Q: What does r²SCAN+rVV10 give for the Y₄Ag₂Sb(301) surface [I4̄2d, no. 122]?
A: The E_surf is 1.12 J m-2.

Q: What does r2SCAN give for the CdSiI₂F₄(001) surface [I4̄, no. 82]?
A: The E_surf is 0.01 J m-2.

Q: What does r2SCAN give for the (01-13) surface of Pt3Ga2Si4 [P-3m1]?
A: The E_surf is 1.16 J m-2.

Q: What does r2SCAN give for the ThSiS₄(110) surface [I4̄2d, no. 122]?
A: The E_surf is 0.45 J m-2.

Task: estimate the r2SCAN result for the Zr₅AgIn₂(301) surface [I4/mcm, no. 140].
Answer: E_surf 1.64 J m-2

Q: What does r²SCAN+rVV10 give for the SrLa₅W₂O₁₂Cl₅(11̄0) surface [P1̄, no. 2]?
A: The E_surf is 0.61 J m-2.

Task: estimate the r²SCAN+rVV10 result for the (211) surface of MgIr [Pm-3m].
Answer: E_surf 2.12 J m-2

Q: What does r2SCAN give for the La₂Si₃(015) surface [Imm2, no. 44]?
A: The E_surf is 0.81 J m-2.